First-principles data

## AgBa2Ge (space group P2_1/m)
r2SCAN meta-GGA results
mean Bader basin volume (Ba): 32.8 Å³
mean Bader basin volume (Ag): 35.2 Å³
mean Bader basin volume (Ge): 39.6 Å³

## Sn3Sc5Si (space group P6_3/mcm)
r2SCAN meta-GGA results
mean Bader basin volume (Sc): 12.7 Å³
mean Bader basin volume (Sn): 36.3 Å³
mean Bader basin volume (Si): 24.8 Å³

## GdSbAt6 (space group C2)
r²SCAN+rVV10 results
mean Bader basin volume (Gd): 19.1 Å³
mean Bader basin volume (Sb): 24.9 Å³
mean Bader basin volume (At): 52.7 Å³

## Co2Zr3Si7 (space group P2/m)
r2SCAN meta-GGA results
mean Bader basin volume (Zr): 13.7 Å³
mean Bader basin volume (Co): 14.6 Å³
mean Bader basin volume (Si): 15.4 Å³

## CaPtAuGe2 (space group P4/nmm)
r2SCAN meta-GGA results
mean Bader basin volume (Ca): 14.0 Å³
mean Bader basin volume (Pt): 25.5 Å³
mean Bader basin volume (Au): 23.7 Å³
mean Bader basin volume (Ge): 17.4 Å³

## AlFe5Sc2B2 (space group P4/mbm)
r2SCAN meta-GGA results
mean Bader basin volume (Sc): 9.8 Å³
mean Bader basin volume (Fe): 13.9 Å³
mean Bader basin volume (Al): 11.0 Å³
mean Bader basin volume (B): 9.8 Å³

## Pt4Pd5V2 (space group P2/m)
r2SCAN meta-GGA results
mean Bader basin volume (V): 9.0 Å³
mean Bader basin volume (Pd): 15.4 Å³
mean Bader basin volume (Pt): 17.6 Å³

## Au3HfTe4 (space group P-43m)
r²SCAN+rVV10 results
mean Bader basin volume (Au): 26.8 Å³
mean Bader basin volume (Hf): 14.9 Å³
mean Bader basin volume (Te): 34.3 Å³

## Os2FeK3O9 (space group P-3m1)
r²SCAN+U results
mean Bader basin volume (K): 14.9 Å³
mean Bader basin volume (Fe): 7.7 Å³
mean Bader basin volume (Os): 9.8 Å³
mean Bader basin volume (O): 11.8 Å³

## UPa3K4Se8 (space group R-3m)
r²SCAN+rVV10 results
mean Bader basin volume (K): 21.0 Å³
mean Bader basin volume (Pa): 22.9 Å³
mean Bader basin volume (U): 22.7 Å³
mean Bader basin volume (Se): 36.3 Å³

## Sr6Pd3Ga (space group P21/m)
r2SCAN meta-GGA results
mean Bader basin volume (Sr): 26.8 Å³
mean Bader basin volume (Pd): 45.8 Å³
mean Bader basin volume (Ga): 46.1 Å³

## Al2ZnCr (space group I4/mmm)
r2SCAN meta-GGA results
mean Bader basin volume (Cr): 14.8 Å³
mean Bader basin volume (Zn): 16.0 Å³
mean Bader basin volume (Al): 13.8 Å³

## Au2InSn3 (space group Ibam)
r2SCAN meta-GGA results
mean Bader basin volume (Au): 26.6 Å³
mean Bader basin volume (In): 26.4 Å³
mean Bader basin volume (Sn): 25.4 Å³

## GaCr3C (space group Cmcm)
r2SCAN meta-GGA results
mean Bader basin volume (Cr): 10.9 Å³
mean Bader basin volume (Ga): 16.5 Å³
mean Bader basin volume (C): 10.0 Å³

## Ga4In2Ca (space group Cmcm)
r2SCAN meta-GGA results
mean Bader basin volume (Ca): 15.3 Å³
mean Bader basin volume (In): 25.8 Å³
mean Bader basin volume (Ga): 22.4 Å³

## Ni6EuS8 (space group R-3)
r2SCAN meta-GGA results
mean Bader basin volume (Eu): 19.7 Å³
mean Bader basin volume (Ni): 10.2 Å³
mean Bader basin volume (S): 20.9 Å³

## Ba2ZnPtO6 (space group Fm-3m)
r2SCAN meta-GGA results
mean Bader basin volume (Ba): 21.0 Å³
mean Bader basin volume (Zn): 8.3 Å³
mean Bader basin volume (Pt): 10.9 Å³
mean Bader basin volume (O): 11.9 Å³

## LaAg8Ga4 (space group I4/mmm)
r2SCAN meta-GGA results
mean Bader basin volume (La): 22.2 Å³
mean Bader basin volume (Ag): 18.9 Å³
mean Bader basin volume (Ga): 15.7 Å³

## Cs3Br2Cl (space group Immm)
r²SCAN+rVV10 results
mean Bader basin volume (Cs): 40.7 Å³
mean Bader basin volume (Br): 47.9 Å³
mean Bader basin volume (Cl): 40.9 Å³

## InRh3Mg3 (space group R-3m)
r2SCAN meta-GGA results
mean Bader basin volume (Mg): 6.1 Å³
mean Bader basin volume (Rh): 27.3 Å³
mean Bader basin volume (In): 19.8 Å³

## Np3AcCs2O12 (space group C2/m)
r²SCAN+U results
mean Bader basin volume (Cs): 36.3 Å³
mean Bader basin volume (Ac): 21.5 Å³
mean Bader basin volume (Np): 14.1 Å³
mean Bader basin volume (O): 15.6 Å³

## K2Mn(SeO4)2·2H2O (space group P-1)
r²SCAN+U results
mean Bader basin volume (K): 19.7 Å³
mean Bader basin volume (Mn): 10.0 Å³
mean Bader basin volume (H): 1.8 Å³
mean Bader basin volume (Se): 8.4 Å³
mean Bader basin volume (O): 17.1 Å³

## PdFr2C2 (space group P-3m1)
r2SCAN meta-GGA results
mean Bader basin volume (Fr): 44.2 Å³
mean Bader basin volume (Pd): 30.6 Å³
mean Bader basin volume (C): 17.3 Å³

## TiCuKSe2S (space group P2_1/m)
r2SCAN meta-GGA results
mean Bader basin volume (K): 20.9 Å³
mean Bader basin volume (Cu): 13.1 Å³
mean Bader basin volume (Ti): 9.5 Å³
mean Bader basin volume (Se): 31.6 Å³
mean Bader basin volume (S): 26.5 Å³

## AlMnAg2Te4 (space group I-4)
r²SCAN+rVV10 results
mean Bader basin volume (Ag): 24.7 Å³
mean Bader basin volume (Mn): 16.7 Å³
mean Bader basin volume (Al): 8.6 Å³
mean Bader basin volume (Te): 42.0 Å³

## MnAcRbSe3 (space group P2_1/m)
r²SCAN+rVV10 results
mean Bader basin volume (Rb): 28.9 Å³
mean Bader basin volume (Mn): 14.9 Å³
mean Bader basin volume (Ac): 26.1 Å³
mean Bader basin volume (Se): 41.4 Å³

## MgCo2Al (space group P4/mmm)
r2SCAN meta-GGA results
mean Bader basin volume (Mg): 5.3 Å³
mean Bader basin volume (Co): 20.1 Å³
mean Bader basin volume (Al): 6.3 Å³

## Ca2Mg(BO3)2 (space group R-3m)
r2SCAN meta-GGA results
mean Bader basin volume (Ca): 12.1 Å³
mean Bader basin volume (Mg): 4.4 Å³
mean Bader basin volume (B): 1.5 Å³
mean Bader basin volume (O): 14.1 Å³

## Sn3Au8Ba3 (space group C2/m)
r2SCAN meta-GGA results
mean Bader basin volume (Ba): 25.5 Å³
mean Bader basin volume (Au): 26.0 Å³
mean Bader basin volume (Sn): 23.0 Å³

## Zr2Ni2IrPtAl2 (space group P-4m2)
r2SCAN meta-GGA results
mean Bader basin volume (Zr): 12.3 Å³
mean Bader basin volume (Ni): 15.1 Å³
mean Bader basin volume (Ir): 26.6 Å³
mean Bader basin volume (Pt): 25.8 Å³
mean Bader basin volume (Al): 7.8 Å³

## Zn3Mn (space group P6_3/mmc)
r2SCAN meta-GGA results
mean Bader basin volume (Mn): 12.8 Å³
mean Bader basin volume (Zn): 14.4 Å³

## AsPSe4 (space group C2/c)
r²SCAN+rVV10 results
mean Bader basin volume (As): 22.9 Å³
mean Bader basin volume (P): 15.3 Å³
mean Bader basin volume (Se): 34.5 Å³